DFT results

HSE06 (partly with r2SCAN force constants) + T-matrix and Boltzmann transport gives Hf on Si's site in zinc-blende GeSi (F-43m) (ordered model, neutral, 1e20 defects/cm³) (remark: the same calculation in r2SCAN missed its lab check; from a small supercell, whose images affect the defect strongly; the real, disordered material conducts heat much less well) a relative lowering of the 300 K lattice thermal conductivity of 76 % and a defect-induced thermal resistivity at 300 K of 24 m K/kW.

r2SCAN + T-matrix and Boltzmann transport gives interstitial Fe in 4H-SiC (P63mc) (4H polytype, charge -2, no free-carrier scattering, 1e20 defects/cm³, averaged over directions) (remark: this method missed its lab check on dopants that give free carriers; the defect's scattering is probably a little low) a relative lowering of the 300 K lattice thermal conductivity of 55 % and a defect-induced thermal resistivity at 300 K of 2.8 m K/kW.

r2SCAN + T-matrix and Boltzmann transport predicts that hafnium vacancies in baddeleyite-type HfO2 (charge -4, no free-carrier scattering, 1e20 defects/cm³, averaged over directions) (remark: this method missed its lab check on dopants that give free carriers; the defect's scattering is probably a little low; the change in the bonds probably reaches beyond the atoms calculated; the host's anharmonic force constants fit less well than usual; a lower structure may have been missed; this charge state may not be the stable one) has a relative lowering of the 300 K lattice thermal conductivity of 36 % and a defect-induced thermal resistivity at 300 K of 44 m K/kW.

r2SCAN + T-matrix and Boltzmann transport gives substitutional Zn (Zn(C)) in C (Fd-3m) (charge -2, no free-carrier scattering, 1e20 defects/cm³) (remark: this method missed its lab check on dopants that give free carriers) a relative lowering of the 300 K lattice thermal conductivity of 76 % and a defect-induced thermal resistivity at 300 K of 1.4 m K/kW.

HSE06 (partly with r2SCAN force constants) + T-matrix and Boltzmann transport gives Al-site Pb (Pb(Al)) in alpha-Al2O3 (charge +1, no free-carrier scattering, 1e20 defects/cm³, averaged over directions) (remark: the same calculation in r2SCAN missed its lab check on dopants that give free carriers; the defect's scattering is probably a little low; may not be converged in the phonon mesh) a relative lowering of the 300 K lattice thermal conductivity of 34 % and a defect-induced thermal resistivity at 300 K of 14 m K/kW.

r2SCAN + T-matrix and Boltzmann transport gives Ga-site La (La(Ga)) in monoclinic Ga2O3 (octahedral Ga site, neutral, 1e20 defects/cm³, averaged over directions) (remark: this method missed its lab check; probably a little high, from the phonon mesh) a relative lowering of the 300 K lattice thermal conductivity of 32 % and a defect-induced thermal resistivity at 300 K of 25 m K/kW.

HSE06 (partly with r2SCAN force constants) + T-matrix and Boltzmann transport predicts that B-site In (In(B)) in cubic BAs (F-43m) (neutral, 1e20 defects/cm³) (remark: the same calculation in r2SCAN missed its lab check; from a small supercell, whose images affect the defect strongly) has a relative lowering of the 300 K lattice thermal conductivity of 92 % and a defect-induced thermal resistivity at 300 K of 6.6 m K/kW.

PBEsol (partly with r2SCAN force constants) + T-matrix and Boltzmann transport predicts that C on Zn's site in wurtzite ZnO (P63mc) (charge +2, C relaxed off the site, no free-carrier scattering, 1e20 defects/cm³, averaged over directions) (remark: the same calculation in r2SCAN missed its lab check on dopants that give free carriers; the defect's scattering is probably a little low; rough, as an atom is too loosely held to be harmonic) has a relative lowering of the 300 K lattice thermal conductivity of 67 % and a defect-induced thermal resistivity at 300 K of 44 m K/kW.

r2SCAN + T-matrix and Boltzmann transport predicts that Al-site Fe (Fe(Al)) in B3 AlAs (charge -1, 4 unpaired electrons, no free-carrier scattering, 1e20 defects/cm³) (remark: this method missed its lab check on dopants that give free carriers; the defect's scattering is probably a little low; leaves out scattering by the defect's spin or reorientation) has a relative lowering of the 300 K lattice thermal conductivity of 53 % and a defect-induced thermal resistivity at 300 K of 11 m K/kW.

r2SCAN + T-matrix and Boltzmann transport gives O-site F (F(O)) in ZnInGaO4 (R3m) (ordered model, (1 Ga + 3 Zn)-coordinated O site, charge +1, no free-carrier scattering, 1e20 defects/cm³, averaged over directions) (remark: this method missed its lab check on dopants that give free carriers; the defect's scattering is probably a little low; the real, disordered material conducts heat much less well; probably a little high, from the phonon mesh) a relative lowering of the 300 K lattice thermal conductivity of 13 % and a defect-induced thermal resistivity at 300 K of 6.1 m K/kW.

HSE06 (partly with r2SCAN force constants) + T-matrix and Boltzmann transport gives Er on In's site in zinc-blende InAs (F-43m) (neutral, 1e20 defects/cm³) (remark: the same calculation in r2SCAN missed its lab check) a relative lowering of the 300 K lattice thermal conductivity of 46 % and a defect-induced thermal resistivity at 300 K of 31 m K/kW.

r2SCAN + T-matrix and Boltzmann transport predicts that nitrogen vacancies in hexagonal GaN (charge +3, no free-carrier scattering, 1e20 defects/cm³, averaged over directions) (remark: this method missed its lab check on dopants that give free carriers; the defect's scattering is probably a little low; a lower structure may have been missed; this charge state may not be the stable one) has a relative lowering of the 300 K lattice thermal conductivity of 61 % and a defect-induced thermal resistivity at 300 K of 6.5 m K/kW.

HSE06 (partly with r2SCAN force constants) + T-matrix and Boltzmann transport gives P-site As (As(P)) in zincblende GaP (neutral, 1e20 defects/cm³) (remark: the same calculation in r2SCAN missed its lab check) a relative lowering of the 300 K lattice thermal conductivity of 37 % and a defect-induced thermal resistivity at 300 K of 5.2 m K/kW.

PBEsol (partly with r2SCAN force constants) + T-matrix and Boltzmann transport gives interstitial Ni (Ni(i)) in zincblende GaAs (neutral, 1e20 defects/cm³) (remark: the same calculation in r2SCAN missed its lab check; rough, as an atom is too loosely held to be harmonic) a relative lowering of the 300 K lattice thermal conductivity of 38 % and a defect-induced thermal resistivity at 300 K of 17 m K/kW.

PBEsol (partly with r2SCAN force constants) + T-matrix and Boltzmann transport predicts that interstitial H (H(i)) in tetragonal rutile SnO2 (charge +1, no free-carrier scattering, 1e20 defects/cm³, averaged over directions) (remark: the same calculation in r2SCAN missed its lab check on dopants that give free carriers; the defect's scattering is probably a little low) has a relative lowering of the 300 K lattice thermal conductivity of 12 % and a defect-induced thermal resistivity at 300 K of 3.5 m K/kW.

HSE06 (partly with r2SCAN force constants) + T-matrix and Boltzmann transport predicts that Na on Si's site in beta-Si3N4 (P63/m) (charge -3, no free-carrier scattering, 1e20 defects/cm³, averaged over directions) (remark: the same calculation in r2SCAN missed its lab check on dopants that give free carriers; the defect's scattering is probably a little low; this method makes the pure crystal's conductivity far too high; a defect's relative effect may be much too large) has a relative lowering of the 300 K lattice thermal conductivity of 68 %.

HSE06 (partly with r2SCAN force constants) + T-matrix and Boltzmann transport predicts that substitutional Ge (Ge(Si)) in diamond cubic Si (Fd-3m) (neutral, 1e20 defects/cm³) (remark: the same calculation in r2SCAN missed its lab check) has a relative lowering of the 300 K lattice thermal conductivity of 38 % and a defect-induced thermal resistivity at 300 K of 3.6 m K/kW.

HSE06 (partly with r2SCAN force constants) + T-matrix and Boltzmann transport gives Mg-site Sc (Sc(Mg)) in B1 MgO (charge +1, no free-carrier scattering, 1e20 defects/cm³) (remark: the same calculation in r2SCAN missed its lab check on dopants that give free carriers; the defect's scattering is probably a little low) a relative lowering of the 300 K lattice thermal conductivity of 9.9 % and a defect-induced thermal resistivity at 300 K of 2.0 m K/kW.

HSE06 (partly with r2SCAN force constants) + T-matrix and Boltzmann transport gives Al-site Li (Li(Al)) in wurtzite AlN (P63mc) (charge -2, no free-carrier scattering, 1e20 defects/cm³, averaged over directions) (remark: the same calculation in r2SCAN missed its lab check on dopants that give free carriers; the defect's scattering is probably a little low) a relative lowering of the 300 K lattice thermal conductivity of 35 % and a defect-induced thermal resistivity at 300 K of 1.6 m K/kW.

PBEsol (partly with r2SCAN force constants) + T-matrix and Boltzmann transport predicts that Be-site B (B(Be)) in wurtzite BeO (P63mc) (charge +1, no free-carrier scattering, 1e20 defects/cm³, averaged over directions) (remark: the same calculation in r2SCAN missed its lab check on dopants that give free carriers; the defect's scattering is probably a little low) has a relative lowering of the 300 K lattice thermal conductivity of 26 % and a defect-induced thermal resistivity at 300 K of 0.96 m K/kW.

r2SCAN + T-matrix and Boltzmann transport gives interstitial H (H(i)) in Ge-I (charge +1, no free-carrier scattering, 1e20 defects/cm³) (remark: this method missed its lab check on dopants that give free carriers; rough, as an atom is too loosely held to be harmonic) a relative lowering of the 300 K lattice thermal conductivity of 13 % and a defect-induced thermal resistivity at 300 K of 2.6 m K/kW.

r2SCAN + T-matrix and Boltzmann transport gives interstitial P (P(i)) in c-BN (charge +1, no free-carrier scattering, 1e20 defects/cm³) (remark: this method missed its lab check on dopants that give free carriers; the defect's scattering is probably a little low) a relative lowering of the 300 K lattice thermal conductivity of 70 % and a defect-induced thermal resistivity at 300 K of 2.8 m K/kW.